Computed values

## orthorhombic WTe$_{2}$, +2% strain along [010], no Poisson relaxation
PBE+D3(BJ) results
D(E) averaged from about 0.4 eV below to about 0.4 eV above E$_{F}$: 0.314 states/eV per atom
strain energy: 5.081 meV per atom
axial stress under uniaxial loading (tensile positive): 3.267 GPa

## Hf$_{3}$Ta$_{3}$BC$_{5}$ (Cm), biaxially strained by -0.8% in the (001) plane
DFT (r2SCAN) results
D(E) averaged from about 0.4 eV below to about 0.4 eV above E$_{F}$: 0.244 states/eV per atom

## Ta$_{2}$Mo$_{2}$Co$_{11}$Ni (Amm2), biaxially strained by -1.5% in the (001) plane
DFT (PBEsol) results
D(E) averaged from about 0.4 eV below to about 0.4 eV above E$_{F}$: 0.889 states/eV per atom
DOS spin polarization near E$_{F}$: -5.51 %
largest atomic spin magnetic moment: 0.267 Bohr magnetons
mean in-plane normal stress in the tension-positive convention: -8.123 GPa

## Ti$_{7}$NbC$_{4}$ (R3m)
DFT (r2SCAN) results
D(E) averaged from about 0.4 eV below to about 0.4 eV above E$_{F}$: 0.526 states/eV per atom